{"formula": "Ti2FeIr2PtAl2", "sg": "P-4m2", "xc": "PBEsol+SOC", "density of states N(E) averaged over approximately EF ± 0.2 eV [states/eV per atom]": 0.427, "highest spin magnetic moment among all atomic sites [Bohr magnetons]": 0.407, "maximum magnitude of the site-projected orbital moment [Bohr magnetons]": 0.003}
{"formula": "Ag2Al", "sg": "No. 36", "xc": "HSE06", "density of states N(E) averaged over approximately EF ± 0.2 eV [states/eV per atom]": 0.269}
{"formula": "Co5Cu", "sg": "No. 189", "xc": "PBEsol", "density of states N(E) averaged over approximately EF ± 0.2 eV [states/eV per atom]": 0.734, "spin polarization near EF [%]": -57.07, "highest spin magnetic moment among all atomic sites [Bohr magnetons]": 1.638}
{"formula": "Ba4SbAs", "sg": "P4/mmm", "case": "on the lattice of Sr4SbAs", "xc": "r2SCAN", "density of states N(E) averaged over approximately EF ± 0.2 eV [states/eV per atom]": 0.540, "isotropically averaged Drude plasma energy [eV]": 2.307, "intraband plasma frequency ωp (E ∥ ab) [eV]": 2.274, "intraband plasma frequency ωp (E ∥ c) [eV]": 2.371, "directionally averaged resistivity–mean free path product [10⁻¹⁶ Ω m²]": 38.75, "ab-plane ρ × λ [10⁻¹⁶ Ω m²]": 38.39}
{"formula": "LaSc2In3", "sg": "P4/mmm", "xc": "PBEsol", "density of states N(E) averaged over approximately EF ± 0.2 eV [states/eV per atom]": 0.639, "shear modulus (VRH average) [GPa]": 27.53, "Hill-averaged Young's modulus [GPa]": 72.46, "c11 [GPa]": 73.78, "c12 [GPa]": 60.90, "c13 [GPa]": 58.15}
{"formula": "AsAuSb", "sg": "No. 156", "xc": "rMS-RPBEl", "density of states N(E) averaged over approximately EF ± 0.2 eV [states/eV per atom]": 0.498, "avg. Fermi velocity vF [10⁵ m/s]": 9.172}
{"formula": "CdPt5Sb", "sg": "No. 123", "xc": "r2SCAN+D3(BJ)-ATM", "density of states N(E) averaged over approximately EF ± 0.2 eV [states/eV per atom]": 0.387}
{"formula": "FeIr2Rh", "sg": "No. 119", "case": "at 2 GPa", "xc": "LAK", "density of states N(E) averaged over approximately EF ± 0.2 eV [states/eV per atom]": 0.652, "avg. Fermi velocity vF [10⁵ m/s]": 4.064, "spin polarization near EF [%]": 2.04, "highest spin magnetic moment among all atomic sites [Bohr magnetons]": 3.335}
{"formula": "AgAuCoIn2", "sg": "No. 156", "xc": "PBEsol", "density of states N(E) averaged over approximately EF ± 0.2 eV [states/eV per atom]": 0.754, "spin polarization near EF [%]": -42.04, "shear modulus (VRH average) [GPa]": 31.23, "Hill-averaged Young's modulus [GPa]": 85.14, "c11 [GPa]": 149.6, "c12 [GPa]": 100.7}
{"formula": "Ge2MoSn", "sg": "No. 26", "xc": "AM05", "density of states N(E) averaged over approximately EF ± 0.2 eV [states/eV per atom]": 0.303}
{"formula": "CaCuNiSi", "sg": "No. 187", "xc": "SCAN", "density of states N(E) averaged over approximately EF ± 0.2 eV [states/eV per atom]": 0.432}
{"formula": "CNNbZr", "sg": "No. 51", "xc": "HSE06", "density of states N(E) averaged over approximately EF ± 0.2 eV [states/eV per atom]": 0.160}